DFT results

Formula	Symmetry	System	Functional	Remark	Electron band mass [mₑ]
SnSiO$_{4}$	F-43m, cubic	-	GGA-PBE	-	0.48
In$_{2}$Sc$_{3}$YN$_{6}$	Cm, monoclinic	ε_[100] = -2.25%, uniaxial	GGA-PBE	doubtful	0.37
Ca$_{2}$Cl$_{3}$Br	P-6m2, hexagonal	-	GGA-PBEsol	-	0.49
aluminium tantalate	Cmc2$_{1}$, orthorhombic	ε_[001] = +1.5%, uniaxial	LDA	-	2.13
ZrSiC2	P63mc	-	r²SCAN	-	0.50
AlGa$_{3}$In$_{2}$P$_{6}$	Cm, monoclinic	-	mBJ	-	0.27
Sn$_{2}$GeSi$_{3}$N$_{8}$	Pm, monoclinic	ε_[001] = +2.4%, uniaxial	r²SCAN	-	0.34
Mg2PI	R3m	-	RPBE	-	0.21
Zn$_{3}$Cd$_{3}$Mg$_{2}$O$_{8}$	P3m1, trigonal	+2.4% [0001] uniaxial strain, lateral dimensions fixed	LDA	-	0.13
Janus SnSSe	P3m1, trigonal	(0001) in-plane biaxial strain of -0.75%	LDA (VWN)	-	0.30
Ga$_{2}$In$_{2}$Se$_{3}$Te	R3m, rhombohedral	-	r2SCAN+D3(BJ)	-	0.08
Pb$_{3}$Se$_{2}$Te	Immm, orthorhombic	-	GLLB-SC	doubtful	0.17
Cs4I12SnZr	R-3m	-	GGA-PBE	-	0.46
Li6HgO4	P42/nmc	-	LDA+U	-	0.53
SnSi$_{5}$C$_{6}$	P3m1, trigonal	ε_[11-20] = -3%, uniaxial	GFN1-xTB (tight binding)	doubtful	0.82
MoWS$_{2}$Se$_{2}$	P-3m1, trigonal	ε_[1-100] = -1%, uniaxial	PBE+D3(BJ)	doubtful	0.63